Simulation summary

Calculations on SrTaIr2Al(100) surface (I-4m2) (8.4 Å film) with vdW-DF-cx (remark: doubtful: it includes the strain energy of another functional's geometry) yield an E_surf of 1.89 J/m².